OH-terminated anatase TiO₂(001) (4.7 terminal OH nm⁻²), C atom (in C8H24N4Ta; bonded to 3 H and N; one of 8 alike) of the adsorbed product of the step O-H* + Ta(NMe2)5 → O-Ta(NMe2)4* + HNMe2, coverage 0.78 per nm² / r2SCAN ΔSCF on r2SCAN+rVV10 geometries (remark: not checked against measurements; the real surface's full reconstruction is left out; the product may have lower forms) / core-level C 1s binding-energy shift relative to C bonded to 3 H and N in gaseous Ta(NMe2)5 0.59 eV / initial-state part of the C 1s shift (relative to C bonded to 3 H and N in gaseous Ta(NMe2)5) 1.39 eV / final-state (screening) part of the C 1s shift (relative to C bonded to 3 H and N in gaseous Ta(NMe2)5) -0.80 eV
cubic diamond (carbon), substitutional Rh atom (Rh_C), charge -1, atom: C with 3 C at 1.43 to 1.51 Å and 1 Rh at 1.83 Å, 1.8 Å from the defect / HSE06 ΔSCF on r2SCAN geometries (remark: such values missed their lab check; the ground state's spin is unsure; one k-point can split like atoms by about 0.3 eV) / binding-energy shift of the C 1s photoemission peak from its position in the defect-free material -3.55 eV
amorphous HfO₂ with 6.7 F atoms/nm², C atom (bonded to H and 2 C) of intact adsorbed hexafluoroacetylacetone (enol), coverage 0.84 per nm² / HSE06 ΔSCF on r2SCAN+rVV10 geometries (remark: not checked against measurements; one small patch, and a learned potential made the glass; the surface is metastable, as it has a lower form; a bond of the surface opens) / C 1s core-level shift relative to C bonded to H and 2 C in gas-phase Hhfac -1.27 eV
bare Cu(111) surface, C atom (in C2H5; bonded to 3 H and C; one of 2 alike) of the adsorbed product of the step ZnEt* → Zn* + Et* (earlier: ZnEt2 dissociates at its bond to Et), coverage 1.14 per nm² / r2SCAN ΔSCF on r2SCAN+rVV10 geometries (remark: not checked against measurements; the product may have lower forms) / ΔBE (C 1s, adsorbate-free surface WF added) vs. C bonded to 3 H and C in DEZn gas -1.12 eV / initial-state part of the C 1s shift (relative to C bonded to 3 H and C in gaseous ZnEt2, after adding the adsorbate-free surface's work function) 1.26 eV / final-state (screening) part of the C 1s shift (relative to C bonded to 3 H and C in gaseous ZnEt2, after adding the adsorbate-free surface's work function) -2.38 eV
hydroxylated (0001) surface of α-Al₂O₃ with a bridging OH density of 15.3 nm⁻², C atom (in C2H5Al; bonded to 3 H and Al) of the adsorbed product of the step O-AlMe2* + O → O-AlMe(CH2)* + OH (earlier: AlMe3 monomer binds at O-H and loses Me as CH4), coverage 0.73 per nm² / r2SCAN ΔSCF on r2SCAN+rVV10 geometries (remark: not checked against measurements; the product may have lower forms) / shift in C 1s binding energy from that of C bonded to 3 H and Al in gaseous trimethylaluminum (TMA) -1.86 eV / initial-state component of the C 1s chemical shift with respect to C with one Al and 3 H neighbours in trimethylaluminium vapour -0.91 eV / final-state (screening) contribution to the C 1s core-level shift relative to C bonded to 3 H and Al in gaseous AlMe3 -0.95 eV
bare Mo(110) surface, C atom (in C5H4; bonded to 2 C, and to 2 Mo of the surface) of the adsorbed product of the step C5H5* → C5H4* + H* (earlier: Cp is adsorbed alone), coverage 0.89 per nm² / RPBE ΔSCF on r2SCAN+rVV10 geometries (remark: not checked against measurements; the product may have lower forms) / core-level C 1s binding-energy shift (relative to C bonded to H and 2 C in gaseous CpH, C-C 1.35 to 1.46 Å, after adding the adsorbate-free surface's work function) -1.90 eV
(101) surface of α-cristobalite SiO₂ with a single-silanol density of 4.9 nm⁻², C atom (in C7H9O3Ru; bonded to 2 H and 2 C) of the adsorbed product of the step O-Ru(EtCp)* + O3 → O-Ru(EtCpO3)* (earlier: Ru(EtCp)(dmpd) binds at O-H and loses dmpd as Hdmpd; dmpd = 2,4-dimethylpentadienyl), coverage 0.61 per nm² / r2SCAN ΔSCF on r2SCAN+rVV10 geometries (remark: not checked against measurements; the product may have lower forms) / core-level C 1s binding-energy shift (relative to C bonded to 2 H and 2 C in gaseous Ru(EtCp)(dmpd)) -0.13 eV / initial-state part of the C 1s shift (relative to C bonded to 2 H and 2 C in gaseous Ru(EtCp)(dmpd)) 0.42 eV / final-state (screening) part of the C 1s shift (relative to C bonded to 2 H and 2 C in gaseous Ru(EtCp)(dmpd)) -0.55 eV
bare Co(0001) surface, C atom (bonded to 2 H, C and Ga; C-C 1.53 Å, C-Ga 2.05 Å; one of 2 alike) of intact adsorbed GaEt3, coverage 1.19 per nm² / PBEsol ΔSCF on r2SCAN+rVV10 geometries (remark: not checked against measurements; at best metastable, as a reacted form is lower) / core-level C 1s binding-energy shift (relative to C bonded to 2 H, C and Ga in gaseous GaEt3, after adding the adsorbate-free surface's work function) -1.23 eV
bare GaN(10-10), C atom (bonded to O and Co, and to N of the surface) of intact adsorbed CoCp(CO)2, coverage 1.01 per nm² / r2SCAN ΔSCF on r2SCAN+rVV10 geometries (remark: not checked against measurements; less sure, as electrons probably drifted into a level that the hole pulls down) / core-level C 1s binding-energy shift (relative to C bonded to O and Co in gaseous CoCp(CO)2) -0.90 eV / final-state (screening) part of the C 1s shift (relative to C bonded to O and Co in gaseous CoCp(CO)2) -2.00 eV
4H-silicon carbide in P6₃mc, Al substituting for Si paired with vanadium substituting for Si, 4H polytype, charge 0, on the Si site with 4 C at 1.89 to 1.90 Å and the Si site with 4 C at 1.88 to 1.89 Å, atom: C with 1 V at 1.88 Å, 2 Si at 1.88 Å and 1 Al at 2.03 Å, 1.9 Å from the defect / HSE06 ΔSCF on r2SCAN geometries (remark: such values missed their lab check) / C 1s core-level shift relative to the same site in the perfect crystal -0.28 eV / C 1s core-level shift with respect to the site-averaged pristine bulk value -0.26 eV
bare Cu₂O (111) substrate, C atom (in C6H16NSi; bonded to 3 H and C; one of 4 alike) of reacted SiH3(NiPr2) (split into C6H16NSi (on Cu and O) and H (on Cu)), coverage 0.81 per nm² / PBEsol ΔSCF on r2SCAN+rVV10 geometries (remark: not checked against measurements; another termination may be more stable; the surface is metastable, as it has a lower form; includes a rearrangement of the slab; other products may be lower) / C 1s XPS chemical shift referenced to the C atom bonded to C and 3 H in the free SiH₃(NiPr₂) molecule -0.30 eV
β-Si3N4(10-10) with 4.5 NH2 and 4.5 NH per nm², C atom (bonded to 3 H and Ga; C-Ga 1.99 Å) of intact adsorbed GaMe3, coverage 0.76 per nm² / r2SCAN ΔSCF on r2SCAN+rVV10 geometries (remark: not checked against measurements) / shift in carbon 1s binding energy from that of carbon bonded to 3 H and Ga in trimethylgallium vapour -2.02 eV / initial-state term of the C 1s core-level shift versus C with 3 H and Ga neighbours in GaMe3 vapour -1.16 eV / C 1s core-level shift, final-state (screening) term, referenced to C bound to 3 H and Ga in gaseous Ga(CH3)3 -0.86 eV
am-InGaZnO₄ with a surface OH concentration of 6.9 per nm², C atom (bonded to 3 H and In; C-In 2.20 Å) of intact adsorbed (3-dimethylaminopropyl)dimethylindium, coverage 0.86 per nm² / r2SCAN ΔSCF on r2SCAN+rVV10 geometries (remark: not checked against measurements; one small patch, and a learned potential made the glass; the surface is metastable, as it has a lower form; partly dissociated, with a bond stretched by over 18%; a bond of the surface opens) / core-level C 1s binding-energy shift (relative to C bonded to 3 H and In in gaseous InMe2(dmp)) -0.42 eV / initial-state part of the C 1s shift (relative to C bonded to 3 H and In in gaseous InMe2(dmp)) 0.58 eV / final-state (screening) part of the C 1s shift (relative to C bonded to 3 H and In in gaseous InMe2(dmp)) -1.00 eV
bare Si(111), with adatoms and rest atoms (2×2), C atom (bonded to 2 C and N) of intact adsorbed aniline, coverage 0.65 per nm² / r2SCAN ΔSCF on r2SCAN+rVV10 geometries (remark: not checked against measurements; the real surface's full reconstruction is left out) / shift in carbon 1s binding energy from that of carbon bonded to nitrogen and 2 carbon atoms in aniline vapour -1.23 eV / initial-state part of the C 1s shift (relative to C bonded to N and 2 C in gaseous aniline) 0.79 eV / final-state (screening) part of the C 1s shift (relative to C bonded to N and 2 C in gaseous aniline) -2.02 eV
bare Pt(111) surface, C atom (in C6H18N3Ti; bonded to 3 H and N; one of 6 alike) of the adsorbed product of the step Ti(NMe2)4 → Ti(NMe2)3* + NMe2*, coverage 0.94 per nm² / RPBE ΔSCF on r2SCAN+rVV10 geometries (remark: not checked against measurements; the program warned about the relaxation's electronic state; the product may have lower forms) / core-level C 1s binding-energy shift (relative to C bonded to 3 H and N in gaseous Ti(NMe2)4, a mean over 8 such atoms, after adding the adsorbate-free surface's work function) 0.00 eV
pristine p(2×2)-reconstructed Ge(100) with buckled dimers, C atom (in C5H5; bonded to H and 2 C, and to Ge of the surface) of the adsorbed product of the step MgCp2 → Mg(C5H5)* + C5H5*, coverage 0.78 per nm² / r2SCAN ΔSCF on r2SCAN+rVV10 geometries (remark: not checked against measurements; the product may have lower forms) / C 1s core-level shift with respect to C bound to H, 2 C and Mg in gas-phase magnesocene -0.58 eV / initial-state term of the C 1s core-level shift versus C with H, 2 C and Mg neighbours in MgCp2 vapour 1.56 eV / final-state (screening) contribution to the C 1s binding-energy shift relative to C bonded to H, 2 C and Mg in gaseous MgCp2 -2.14 eV
bare Si0.5Ge0.5(100), with buckled dimers (p(2×2)), C atom (bonded to 3 C and Ru) of intact adsorbed Ru(EtCp)2, coverage 0.82 per nm² / PBEsol ΔSCF on r2SCAN+rVV10 geometries (remark: not checked against measurements; one random arrangement of the alloy; partly dissociated, with a bond stretched by over 18%; less sure, as electrons probably drifted into a level that the hole pulls down) / core-level C 1s binding-energy shift (relative to C bonded to 3 C and Ru in gaseous Ru(EtCp)2) -0.06 eV
clean NiSi(010) (Pnma setting, b the shortest axis), C atom (bonded to H and 2 C, and to Ni of the surface) of intact adsorbed Ru(EtCp)2, coverage 0.44 per nm² / r2SCAN ΔSCF on r2SCAN+rVV10 geometries (remark: not checked against measurements; the thin slab distorts; the surface is metastable, as it has a lower form; partly dissociated, with a bond stretched by over 18%) / C 1s core-level shift (CLS), vacuum-aligned by adding the adsorbate-free surface's work function, referenced to C bonded to H, 2 C and Ru in an isolated Ru(EtCp)2 molecule (heavy-neighbour distances 1.43, 1.43 and 2.18 Å) -0.99 eV / initial-state part of the C 1s shift (relative to C bonded to H, 2 C and Ru in gaseous Ru(EtCp)2, 1.43, 1.43 and 2.18 Å from its heavy neighbours, after adding the adsorbate-free surface's work function) 1.35 eV / final-state (screening) part of the C 1s shift (relative to C bonded to H, 2 C and Ru in gaseous Ru(EtCp)2, 1.43, 1.43 and 2.18 Å from its heavy neighbours, after adding the adsorbate-free surface's work function) -2.34 eV
SiO₂/4H-SiC(11-20) stack, C atom (bonded to 1 C at 1.58 Å and 3 Si at 1.89 to 1.96 Å; 1.7 Å from the defect's centre; 3.7 Å into the 4H-SiC from the interface) at a Si vacancy (charge -1; spin moment 1 μB; 2.2 Å into the 4H-SiC from the interface) in a stack / r2SCAN ΔSCF on HSE06 geometries (remark: atoms' shifts narrowly missed their lab check; one small model of the interface; the mean of any spin-split line; includes a wider rearrangement of the stack; atoms move off their sites) / defect-induced shift in the C 1s binding energy of the same atom 0.28 eV
bare TiN (100) substrate, C atom (in C2H5; bonded to 2 H and C, and to Ti of the surface) of the adsorbed product of the step AlEt3 → AlEt2* + Et*, coverage 0.86 per nm² / r2SCAN ΔSCF on r2SCAN+rVV10 geometries (remark: not checked against measurements; the product may have lower forms) / core-level C 1s binding-energy shift (relative to C bonded to 3 H and C in gaseous AlEt3, after adding the adsorbate-free surface's work function) -4.32 eV / initial-state part of the C 1s shift (relative to C bonded to 3 H and C in gaseous AlEt3, after adding the adsorbate-free surface's work function) -1.46 eV / final-state (screening) part of the C 1s shift (relative to C bonded to 3 H and C in gaseous AlEt3, after adding the adsorbate-free surface's work function) -2.86 eV
(2×2) phase of fcc-site O on Ir(111) at 1/4 ML coverage, C atom (in C4H12N2Si; bonded to 3 H and N; one of 4 alike) of reacted SiH2(NMe2)2 (split into C4H12N2Si (on Ir and O), H (on O) and H (on Ir)), coverage 0.98 per nm² / PBEsol ΔSCF on r2SCAN+rVV10 geometries (remark: not checked against measurements; other products may be lower; the hole is probably overscreened in this small cell) / core-level C 1s binding-energy shift (relative to C bonded to 3 H and N in gaseous SiH2(NMe2)2, after adding the adsorbate-free surface's work function) 0.32 eV
bare monoclinic-phase ZrO₂ (-111) substrate, C atom (in C2H6ClSi; bonded to 3 H and Si; one of 2 alike) of reacted SiMe2Cl2 (split into C2H6ClSi (on O and Zr) and Cl (on Zr)), coverage 0.75 per nm² / PBEsol ΔSCF on r2SCAN+rVV10 geometries (remark: not checked against measurements; other products may be lower) / core-level C 1s binding-energy shift (relative to C bonded to 3 H and Si in gaseous SiMe2Cl2) -0.94 eV
bare Ru(0001), C atom (bonded to 3 H and C; C-C 1.51 Å) of intact adsorbed (3-aminopropyl)triethoxysilane, coverage 0.63 per nm² / PBEsol ΔSCF on r2SCAN+rVV10 geometries (remark: not checked against measurements; a charge-transfer final state, so the main line may lie higher) / core-level C 1s binding-energy shift (relative to C bonded to 3 H and C in gaseous APTES, after adding the adsorbate-free surface's work function) 1.31 eV
bare wurtzite ZnO(10-10), C atom (in C2H3O2; bonded to 2 O and C) of reacted acetic acid (split into C2H3O2 (on Zn) and H (on O)), coverage 0.75 per nm² / PBEsol ΔSCF on r2SCAN+rVV10 geometries (remark: not checked against measurements; other products may be lower; less sure, as electrons probably drifted into a level that the hole pulls down) / C 1s XPS chemical shift referenced to the C atom bonded to C and 2 O in the free AcOH molecule -1.71 eV
bare W(110) surface, C atom (bonded to H, 2 C and Ru; C-C 1.44 to 1.47 Å, C-Ru 2.24 Å) of intact adsorbed (benzene)(1,3-cyclohexadiene)ruthenium, coverage 0.88 per nm² / r2SCAN ΔSCF on r2SCAN+rVV10 geometries (remark: not checked against measurements; partly dissociated, with a bond stretched by over 18%) / core-level C 1s binding-energy shift (relative to C bonded to H, 2 C and Ru in gaseous Ru(C6H6)(chd), 1.42, 1.43 and 2.13 Å from its heavy neighbours, after adding the adsorbate-free surface's work function) -0.44 eV / initial-state part of the C 1s shift (relative to C bonded to H, 2 C and Ru in gaseous Ru(C6H6)(chd), 1.42, 1.43 and 2.13 Å from its heavy neighbours, after adding the adsorbate-free surface's work function) 1.88 eV / final-state (screening) part of the C 1s shift (relative to C bonded to H, 2 C and Ru in gaseous Ru(C6H6)(chd), 1.42, 1.43 and 2.13 Å from its heavy neighbours, after adding the adsorbate-free surface's work function) -2.32 eV
bare Rh(111) surface, C atom (in a molecule with no bond to the surface; bonded to 2 H, C and Ga; one of 3 alike) of intact adsorbed GaEt3, coverage 1.01 per nm² / r2SCAN ΔSCF on r2SCAN+rVV10 geometries (remark: not checked against measurements; at best metastable, as a reacted form is lower; a charge-transfer final state, so the main line may lie higher) / core-level C 1s binding-energy shift (relative to C bonded to 2 H, C and Ga in gaseous GaEt3, after adding the adsorbate-free surface's work function) -0.76 eV / final-state (screening) part of the C 1s shift (relative to C bonded to 2 H, C and Ga in gaseous GaEt3, after adding the adsorbate-free surface's work function) -2.55 eV
bare In₀.₅Ga₀.₅As (110) substrate, C atom (bonded to 3 H and C; one of 2 alike) of intact adsorbed iPrOH, coverage 0.69 per nm² / r2SCAN ΔSCF on r2SCAN+rVV10 geometries (remark: not checked against measurements; the alloy is an ordered stand-in) / C 1s CLS referenced to C bonded to 3 H and C in the free iPrOH molecule, mean of 2 such atoms -0.47 eV / initial-state part of the C 1s shift (relative to C bonded to 3 H and C in gaseous iPrOH, a mean over 2 such atoms) 0.93 eV / final-state (screening) part of the C 1s shift (relative to C bonded to 3 H and C in gaseous iPrOH, a mean over 2 such atoms) -1.40 eV